DFT results

an extra Pt atom in amorphous HfO2, charge 0, mean over cells; r2SCAN meta-GGA (remark: not checked against measurements; a learned potential made the glass; a lower path may be missing); energy barrier to migrate 10 Å from the most stable site: 3.13 eV